| crystal | symmetry | method | result |
|---|---|---|---|
| Mg₃Si₂(301) surface | P4/mbm | r2SCAN | WF 3.96 eV |
| cadmium silicon phosphide(210) surface | Pna2₁ | r2SCAN+rVV10 | surface energy γ 0.89 J/m² |
| Y2TeO6 | P42/mnm | r2SCAN | ΔEf -2.71 eV per atom |
| Cu₃Te₄ | P3̄m1 | r2SCAN+rVV10 | ρ 6.77 g/cm^3; atomisation energy per atom 3.15 eV per atom; total DOS at the Fermi energy 0.45 per eV per atom |